DFT results

Ni at the Si position in tungsten silicide [#139] was studied in RPBE (remark: not checked against measurements), where its ΔE_f relative to the most stable Ni site (W-rich limit set by E_f = 0 for a native defect) equals 0.00 eV, its ΔE_f relative to the most stable Ni site (Si-rich limit set by E_f = 0 for a native defect) equals 3.05 eV and its relative formation energy of Ni (most stable site = 0) at chemical potentials midway between the two limits equals 0.00 eV.

Within r2SCAN meta-GGA, Ni on Al's site in CuAl [C2/m] (the 4i Al site whose nearest neighbor is Cu at 2.43 Å, cell with β = 125°) (remark: not checked against measurements) is found to have a ΔE_f relative to the most stable Ni site (Cu-rich limit set by E_f = 0 for a native defect) of 1.23 eV, a ΔE_f relative to the most stable Ni site (Al-rich limit set by E_f = 0 for a native defect) of 2.13 eV and a relative formation energy of Ni (most stable site = 0) at chemical potentials midway between the two limits of 1.68 eV.

Within r2SCAN meta-GGA, Ni on Si's site in CoSi [P213] (remark: not checked against measurements; it's magnetic in only some functionals) is found to have a ΔE_f relative to the most stable Ni site (Co-rich limit set by E_f = 0 for a native defect) of 0.00 eV, a ΔE_f relative to the most stable Ni site (Si-rich limit set by E_f = 0 for a native defect) of 3.19 eV and a relative formation energy of Ni (most stable site = 0) at chemical potentials midway between the two limits of 1.52 eV.